First-principles data

r2SCAN ΔSCF on r2SCAN+rVV10 geometries gives a C atom (bonded to 2 H and 2 C; one of 2 alike) of intact adsorbed (benzene)(1,3-cyclohexadiene)ruthenium on bare Co(0001) surface (coverage 1.19 per nm²) (remark: not checked against measurements; partly dissociated, with a bond stretched by over 18%; the hole is probably overscreened in this small cell; a charge-transfer final state, so the main line may lie higher) a core-level C 1s binding-energy shift (relative to C bonded to 2 H and 2 C in gaseous Ru(C6H6)(chd), after adding the adsorbate-free surface's work function) of 0.07 eV and a final-state (screening) part of the C 1s shift (relative to C bonded to 2 H and 2 C in gaseous Ru(C6H6)(chd), after adding the adsorbate-free surface's work function) of -1.74 eV.
PBEsol ΔSCF on r2SCAN+rVV10 geometries predicts that a C atom (in C4H12N2Zr; bonded to 3 H and N; one of 4 alike) of the adsorbed product of the step O-H* + O-Zr(NMe2)3* → (O)2Zr(NMe2)2* + HNMe2 (earlier: Zr(NMe2)4 binds at O-H and loses NMe2 as HNMe2) on am-SiO₂ with a surface OH concentration of 4.1 per nm² (coverage 0.69 per nm²) (remark: not checked against measurements; one small patch, and a learned potential made the glass; the surface is metastable, as it has a lower form; the product may have lower forms) has a core-level C 1s binding-energy shift (relative to C bonded to 3 H and N in gaseous Zr(NMe2)4, a mean over 8 such atoms) of 0.26 eV.
r2SCAN ΔSCF on r2SCAN+rVV10 geometries gives a C atom (in C5H14NSi; bonded to 3 H and N) of reacted SiMe3(NMe2) (split into C5H14NSi (on Ti) and H (on Ti)) on bare Ti(0001) surface (coverage 0.84 per nm²) (remark: not checked against measurements; other products may be lower) a core-level C 1s binding-energy shift (relative to C bonded to 3 H and N in gaseous SiMe3(NMe2), after adding the adsorbate-free surface's work function) of -0.71 eV, an initial-state part of the C 1s shift (relative to C bonded to 3 H and N in gaseous SiMe3(NMe2), after adding the adsorbate-free surface's work function) of 1.81 eV and a final-state (screening) part of the C 1s shift (relative to C bonded to 3 H and N in gaseous SiMe3(NMe2), after adding the adsorbate-free surface's work function) of -2.52 eV.
all-electron r2SCAN ΔSCF on r2SCAN+rVV10 geometries gives a C atom (bonded to H, C and N; the higher in binding energy of 2 such) of gaseous imidazole (isolated molecule) a core-level C 1s binding-energy shift (relative to C bonded to 4 H in gaseous CH4) of 0.41 eV.
HSE06 ΔSCF on r2SCAN+rVV10 geometries gives a C atom (bonded to 3 H and Si; one of 2 alike) of intact adsorbed SiMe3(NMe2) on F-covered AlN(0001) (3 F per 4 topmost Al) (coverage 1.00 per nm²) (remark: not checked against measurements; the slab has an unscreened polarization field; a bond of the surface opens) a core-level C 1s binding-energy shift (relative to C bonded to 3 H and Si in gaseous SiMe3(NMe2)) of 0.03 eV.
HSE06 ΔSCF on r2SCAN+rVV10 geometries gives a C atom (bonded to H and 2 C; one of 5 alike) of intact adsorbed aniline on hydroxylated (001) face of monoclinic-phase HfO₂ bearing 7.6 bridging OH groups per square nanometer (coverage 0.95 per nm²) (remark: not checked against measurements) a core-level C 1s binding-energy shift (relative to C bonded to H and 2 C in gaseous aniline, a mean over 5 such atoms) of -0.02 eV.
r2SCAN ΔSCF on r2SCAN+rVV10 geometries gives a C atom (bonded to 3 H and C; one of 2 alike) of intact adsorbed acetylacetone (enol) on bare Cu2O(111) (coverage 0.81 per nm²) (remark: not checked against measurements; another termination may be more stable; the surface is metastable, as it has a lower form; includes a rearrangement of the slab) a core-level C 1s binding-energy shift (relative to C bonded to 3 H and C in gaseous Hacac, a mean over 2 such atoms) of -0.53 eV, an initial-state part of the C 1s shift (relative to C bonded to 3 H and C in gaseous Hacac, a mean over 2 such atoms) of 1.09 eV and a final-state (screening) part of the C 1s shift (relative to C bonded to 3 H and C in gaseous Hacac, a mean over 2 such atoms) of -1.62 eV.
RPBE ΔSCF on r2SCAN+rVV10 geometries gives a C atom (in C3H9Si; bonded to 3 H and Si; one of 3 alike) of reacted SiMe3(NHSiMe3) (split into C3H9Si (on Si) and C3H10NSi (on Si)) on clean NiSi(010) slab (Miller indices referred to the Pnma cell with b shortest) (coverage 0.44 per nm²) (remark: not checked against measurements; the thin slab distorts; the surface is metastable, as it has a lower form; other products may be lower) a core-level C 1s binding-energy shift (relative to C bonded to 3 H and Si in gaseous SiMe3(NHSiMe3), after adding the adsorbate-free surface's work function) of -1.02 eV.
PBEsol ΔSCF on r2SCAN+rVV10 geometries predicts that a C atom (in C9H21O3Ti; bonded to 3 H and C; one of 6 alike) of the adsorbed product of the step Ti(OiPr)4 → Ti(OiPr)3* + OiPr* on clean (101)-oriented anatase-type TiO₂ surface (coverage 0.86 per nm²) (remark: not checked against measurements; the product may have lower forms) has a core-level C 1s binding-energy shift (relative to C bonded to 3 H and C in gaseous Ti(OiPr)4) of 0.12 eV.
r2SCAN ΔSCF on r2SCAN+rVV10 geometries predicts that a C atom (in C6H5S; bonded to H and 2 C, and to Ru of the surface; C-C 1.44 to 1.45 Å, C-surface Ru 2.20 Å; one of 3 alike) of reacted PhSH (split into C6H5S (on O and Ru) and H (on Ru)) on Ru(0001)-(2×2) with 0.25 ML of O in hcp sites (coverage 0.99 per nm²) (remark: not checked against measurements; other products may be lower) has a core-level C 1s binding-energy shift (relative to C bonded to H and 2 C in gaseous PhSH, a mean over 3 such atoms, after adding the adsorbate-free surface's work function) of -1.19 eV, an initial-state part of the C 1s shift (relative to C bonded to H and 2 C in gaseous PhSH, a mean over 3 such atoms, after adding the adsorbate-free surface's work function) of 1.53 eV and a final-state (screening) part of the C 1s shift (relative to C bonded to H and 2 C in gaseous PhSH, a mean over 3 such atoms, after adding the adsorbate-free surface's work function) of -2.72 eV.
HSE06 ΔSCF predicts that a C atom (bonded to 1 H at 1.11 Å and 3 Si at 1.94 to 1.98 Å; bonded to the added H; 3.8 Å into the 4H-SiC from the interface) at interstitial H (charge +1; 4.8 Å into the 4H-SiC from the interface) in a stack of nitrided SiO₂ on the (112̄0) face of 4H-SiC (remark: atoms' shifts narrowly missed their lab check; one small model of the interface) has a core-level C 1s binding-energy shift (relative to the mean line inside the 4H-SiC without the defect) of 1.63 eV.
RPBE ΔSCF on r2SCAN+rVV10 geometries predicts that a C atom (bonded to H and 2 C, and to 3 W of the surface) of intact adsorbed Mo(C6H6)2 on bare W(110) surface (coverage 0.88 per nm²) (remark: not checked against measurements; partly dissociated, with a bond stretched by over 18%) has a core-level C 1s binding-energy shift (relative to C bonded to H, 2 C and Mo in gaseous Mo(C6H6)2, after adding the adsorbate-free surface's work function) of -0.28 eV.
r2SCAN ΔSCF on r2SCAN+rVV10 geometries gives a C atom (in a molecule with no bond to the surface; bonded to 3 H and N; C-N 1.44 Å; one of 8 alike) of intact adsorbed Ta(NMe2)5 on clean NiAl(110) surface (coverage 1.08 per nm²) (remark: not checked against measurements) a core-level C 1s binding-energy shift (relative to C bonded to 3 H and N in gaseous Ta(NMe2)5, after adding the adsorbate-free surface's work function) of -1.10 eV, an initial-state part of the C 1s shift (relative to C bonded to 3 H and N in gaseous Ta(NMe2)5, after adding the adsorbate-free surface's work function) of 0.50 eV and a final-state (screening) part of the C 1s shift (relative to C bonded to 3 H and N in gaseous Ta(NMe2)5, after adding the adsorbate-free surface's work function) of -1.60 eV.
HSE06 ΔSCF on r2SCAN+rVV10 geometries gives a C atom (in C2H5Al; bonded to 3 H and C) of the adsorbed product of the step O-H* + O-AlEt2* → (O)2AlEt* + C2H6 (earlier: AlEt3 monomer binds at O-H and loses Et as C2H6) on hydroxylated (0001) surface of hexagonal La₂O₃ with 10.0 OH groups per nm² (coverage 0.83 per nm²) (remark: not checked against measurements; one of several forms of this termination; the surface is metastable, as it has a lower form; the product may have lower forms; a little less sure, as it converged slowly) a core-level C 1s binding-energy shift (relative to C bonded to 3 H and C in gaseous AlEt3) of -1.70 eV.
r2SCAN ΔSCF on r2SCAN+rVV10 geometries gives a C atom (in C5H7CuO2; bonded to 3 H and C; one of 2 alike) of the adsorbed product of the step Si-H* + Cu(acac)2 → Si-Cu(acac)* + Hacac on H–Si(100)(2×1) with one Si–H bond per dimer atom (coverage 0.85 per nm²) (remark: not checked against measurements; the product may have lower forms) a core-level C 1s binding-energy shift (relative to C bonded to 4 H in gaseous CH4) of -1.18 eV, an initial-state part of the C 1s shift (relative to C bonded to 4 H in gaseous CH4) of 0.86 eV and a final-state (screening) part of the C 1s shift (relative to C bonded to 4 H in gaseous CH4) of -2.04 eV.
r2SCAN ΔSCF on r2SCAN+rVV10 geometries predicts that a C atom (in C2H5Zn; bonded to 3 H and C) of the adsorbed product of the step O-H* + ZnEt2 → O-ZnEt* + C2H6 on am-Al₂O₃ with a surface OH concentration of 7.2 per nm² (coverage 0.90 per nm²) (remark: not checked against measurements; one small patch, and a learned potential made the glass; the surface is metastable, as it has a lower form; the product may have lower forms) has a core-level C 1s binding-energy shift (relative to C bonded to 3 H and C in gaseous ZnEt2) of -0.30 eV, an initial-state part of the C 1s shift (relative to C bonded to 3 H and C in gaseous ZnEt2) of 0.53 eV and a final-state (screening) part of the C 1s shift (relative to C bonded to 3 H and C in gaseous ZnEt2) of -0.83 eV.
r2SCAN ΔSCF on r2SCAN+rVV10 geometries gives a C atom (bonded to 2 H and 2 C; one of 2 alike) of intact adsorbed Ru(EtCp)2 on clean Si₀.₅Ge₀.₅(100)-p(2×2) with buckled dimers (coverage 0.82 per nm²) (remark: not checked against measurements; one random arrangement of the alloy; partly dissociated, with a bond stretched by over 18%) a core-level C 1s binding-energy shift (relative to C bonded to 2 H and 2 C in gaseous Ru(EtCp)2) of -0.37 eV, an initial-state part of the C 1s shift (relative to C bonded to 2 H and 2 C in gaseous Ru(EtCp)2) of 1.04 eV and a final-state (screening) part of the C 1s shift (relative to C bonded to 2 H and 2 C in gaseous Ru(EtCp)2) of -1.41 eV.
r2SCAN ΔSCF on r2SCAN+rVV10 geometries gives a C atom (in C2H6Si; bonded to 3 H and Si; one of 2 alike) of the adsorbed product of the step SiMe3* → SiMe2* + Me* (earlier: SiMe3(NMe2) dissociates at its bond to NMe2) on bare Rh(111) surface (coverage 1.01 per nm²) (remark: not checked against measurements; the product may have lower forms) a core-level C 1s binding-energy shift (relative to C bonded to 3 H and Si in gaseous SiMe3(NMe2), after adding the adsorbate-free surface's work function) of -0.96 eV, an initial-state part of the C 1s shift (relative to C bonded to 3 H and Si in gaseous SiMe3(NMe2), after adding the adsorbate-free surface's work function) of 1.33 eV and a final-state (screening) part of the C 1s shift (relative to C bonded to 3 H and Si in gaseous SiMe3(NMe2), after adding the adsorbate-free surface's work function) of -2.29 eV.
HSE06 ΔSCF on r2SCAN+rVV10 geometries predicts that a C atom (in C5HF6O2; bonded to O and 2 C, and to N of the surface) of reacted hexafluoroacetylacetone (enol) (split into C5HF6O2 (on Ga and N) and H (on N)) on clean GaN(101̄0) surface (coverage 1.01 per nm²) (remark: not checked against measurements; other products may be lower) has a core-level C 1s binding-energy shift (relative to C bonded to O and 2 C in gaseous Hhfac, 1.23, 1.43 and 1.54 Å from its heavy neighbours) of -2.03 eV.
PBEsol ΔSCF on r2SCAN+rVV10 geometries predicts that a C atom (in C2H4; bonded to 2 H and C, and to Cu of the surface; one of 2 alike) of the adsorbed product of the step Et* → CH2=CH2* + H* (earlier: Et is adsorbed alone) on bare Cu(111) surface (coverage 1.14 per nm²) (remark: not checked against measurements; the product may have lower forms) has a core-level C 1s binding-energy shift (relative to C bonded to 3 H and C in gaseous C2H6, after adding the adsorbate-free surface's work function) of -1.80 eV.
HSE06 ΔSCF on r2SCAN+rVV10 geometries gives a C atom (in C5HF6O2; bonded to 3 F and C; one of 2 alike) of reacted hexafluoroacetylacetone (enol) (split into C5HF6O2 (on Y) and H (on O)) on bare (111) slab of bixbyite-phase Y₂O₃ (coverage 0.52 per nm²) (remark: not checked against measurements; other products may be lower; less sure, as electrons probably drifted into a level that the hole pulls down) a core-level C 1s binding-energy shift (relative to C bonded to 3 F and C in gaseous Hhfac, a mean over 2 such atoms) of -0.87 eV.
HSE06 ΔSCF on r2SCAN+rVV10 geometries predicts that a C atom (bonded to O and 2 C) of intact adsorbed acetylacetone (enol) on pristine β-Ga₂O₃(010) (coverage 0.73 per nm²) (remark: not checked against measurements; the surface is metastable, as it has a lower form; at best metastable, as a reacted form is lower; a bond of the surface opens; less sure, as electrons probably drifted into a level that the hole pulls down) has a core-level C 1s binding-energy shift (relative to C bonded to O and 2 C in gaseous Hacac, 1.25, 1.43 and 1.50 Å from its heavy neighbours) of 0.12 eV.
RPBE ΔSCF on r2SCAN+rVV10 geometries predicts that a C atom (bonded to N and 3 C) of intact adsorbed Ta(NtBu)(NEt2)3 on bare Mo(110) (coverage 0.65 per nm²) (remark: not checked against measurements) has a core-level C 1s binding-energy shift (relative to C bonded to N and 3 C in gaseous Ta(NtBu)(NEt2)3, after adding the adsorbate-free surface's work function) of -0.06 eV.
PBEsol ΔSCF on r2SCAN+rVV10 geometries gives a C atom (in C10H9Ru; bonded to H, 2 C and Ru; one of 9 alike) of the adsorbed product of the step RuCp2 → C10H9Ru* + H* (RuCp2 dissociates at a C-H bond of a ring) on (2×2) phase of fcc-site O on Pt(111) at 1/4 ML coverage (coverage 0.94 per nm²) (remark: not checked against measurements; the program warned about the relaxation's electronic state; the product may have lower forms) a core-level C 1s binding-energy shift (relative to C bonded to H, 2 C and Ru in gaseous RuCp2, after adding the adsorbate-free surface's work function) of 0.58 eV.
HSE06 ΔSCF on r2SCAN+rVV10 geometries gives a C atom (in C2H5Zn; bonded to 2 H, C and Zn) of reacted ZnEt2 (split into C2H6OZn (with OH from the slab, on O) and C2H5 (on Ge)) on Ge(100)-2×1 surface saturated with H–Ge–Ge–OH dimers, all oriented the same way within a row (coverage 0.78 per nm²) (remark: not checked against measurements; other products may be lower) a core-level C 1s binding-energy shift (relative to C bonded to 2 H, C and Zn in gaseous ZnEt2) of -1.11 eV.
HSE06 ΔSCF on r2SCAN+rVV10 geometries predicts that a C atom (bonded to H and 2 O, and to N of the surface) of intact adsorbed HCOOH on pristine β-Si₃N₄(0001) (coverage 0.67 per nm²) (remark: not checked against measurements; the surface is metastable, as it has a lower form; at best metastable, as a reacted form is lower) has a core-level C 1s binding-energy shift (relative to C bonded to H and 2 O in gaseous HCOOH) of -1.21 eV.
PBEsol ΔSCF on r2SCAN+rVV10 geometries gives a C atom (in C2H6N; bonded to 3 H and N; one of 2 alike) of the adsorbed product of the step Hf(NMe2)4 → Hf(NMe2)3* + NMe2* on clean TiN(100) surface (coverage 0.86 per nm²) (remark: not checked against measurements; the program warned about the relaxation's electronic state; the product may have lower forms; the hole is probably overscreened in this small cell) a core-level C 1s binding-energy shift (relative to C bonded to 3 H and N in gaseous Hf(NMe2)4, a mean over 8 such atoms, after adding the adsorbate-free surface's work function) of -1.96 eV.
PBEsol ΔSCF on r2SCAN+rVV10 geometries predicts that a C atom (bonded to H, 2 C and Mg; one of 7 alike) of intact adsorbed MgCp2 on clean GaAs(110) surface (coverage 0.74 per nm²) (remark: not checked against measurements; partly dissociated, with a bond stretched by over 18%) has a core-level C 1s binding-energy shift (relative to C bonded to H, 2 C and Mg in gaseous MgCp2) of -1.06 eV.
HSE06 ΔSCF on r2SCAN+rVV10 geometries gives a C atom (in C5HF6O2, which has no bond to the surface; bonded to 3 F and C; one of 2 alike) of reacted hexafluoroacetylacetone (enol) (split into C5HF6O2 (with no bond to the surface) and H (on N)) on amorphous Si₂N₂O slab with 1.7 NH₂/nm², 3.4 OH/nm² and 3.4 NH/nm² on its surface (coverage 0.85 per nm²) (remark: not checked against measurements; one small patch, and a learned potential made the glass; the surface is metastable, as it has a lower form; other products may be lower) a core-level C 1s binding-energy shift (relative to C bonded to 3 F and C in gaseous Hhfac, a mean over 2 such atoms) of -2.41 eV.
r2SCAN ΔSCF on r2SCAN+rVV10 geometries predicts that a C atom (bonded to H and 2 C; one of 3 alike) of intact adsorbed pyridine on bare zinc-blende ZnS(110) (coverage 0.82 per nm²) (remark: not checked against measurements; less sure, as electrons probably drifted into a level that the hole pulls down) has a core-level C 1s binding-energy shift (relative to C bonded to H and 2 C in gaseous pyridine, a mean over 3 such atoms) of 0.00 eV and a final-state (screening) part of the C 1s shift (relative to C bonded to H and 2 C in gaseous pyridine, a mean over 3 such atoms) of -1.32 eV.
HSE06 ΔSCF on r2SCAN geometries predicts that As on Si's site next to interstitial F in 4H-SiC (P63mc) (4H polytype, charge 0, on the Si site with 4 C at 1.88 to 1.89 Å, atom: C with 3 Si at 1.85 to 1.96 Å, 1 As at 1.95 Å and 1 F at 2.26 Å, 2.0 Å from the defect) (remark: such values missed their lab check) has a core-level C 1s binding-energy shift (relative to the same site in the perfect crystal) of 0.54 eV and a core-level C 1s binding-energy shift (relative to the mean over C's sites in the perfect crystal) of 0.52 eV.
PBEsol ΔSCF on r2SCAN+rVV10 geometries gives a C atom (bonded to 3 H and C; one of 3 alike) of intact adsorbed GaEt3 on clean MgO(100) surface (coverage 0.71 per nm²) (remark: not checked against measurements) a core-level C 1s binding-energy shift (relative to C bonded to 3 H and C in gaseous GaEt3) of -1.21 eV.